First-principles data

clean W(110) surface, reaction [C2H6N]* + HfI4 → I* + [C2H6N]HfI3 at a full inhibitor layer of bis(dimethylamino)dimethylsilane (bound by SiMe2(NMe2)2 → SiC4H12N* + C2H6N*; 1.3 per nm²), 1.48 nm² surface unit cell, gas-phase pressure of 10 Pa by transition-state theory on optB88-vdW//r²SCAN+rVV10 (remark: not checked against measurements; an unconfirmed saddle; with estimated vibrations) -> lg(k/s⁻¹) for the reaction starting from the adsorbed state, 250 °C 4.6, log10 of the reaction probability at 250 °C -7.7
aminated (001) surface of monoclinic HfO₂ with bridging NH₂ and OH densities of 3.8 and 3.8 nm⁻², respectively, reaction Ru(EtCp)2 → Ru(EtCp)* + EtCp* (Ru(EtCp)2 = bis(ethylcyclopentadienyl)ruthenium), 1.06 nm² surface unit cell, gas-phase pressure of 10 Pa by transition-state theory on optB88-vdW//r²SCAN+rVV10 (remark: r2SCAN+rVV10 missed its lab check on sticking probabilities; a lower path may exist; crowded by its periodic images; the slab has a lower form; with estimated vibrations) -> lg(k/s⁻¹) for the reaction starting from the adsorbed state, 250 °C -16.8
dried non-crystalline SiO₂ featuring exposed, strained Si sites and free OH groups at an areal density of 1.4 nm⁻², reaction O-H* + Hf(MeCp)2Me(OMe) → O-Hf(MeCp)2Me* + MeOH (Hf(MeCp)2Me(OMe) = methoxo(methyl)bis(methylcyclopentadienyl)hafnium), 1.45 nm² surface unit cell, gas-phase pressure of 10 Pa by transition-state theory on HSE06-D3(BJ)//r²SCAN+rVV10 (remark: r2SCAN+rVV10 missed its lab check on sticking probabilities; one patch of a glass that a learned potential made; the slab has a lower form; with estimated vibrations) -> lg(k/s⁻¹) for the reaction starting from the adsorbed state, 250 °C -0.6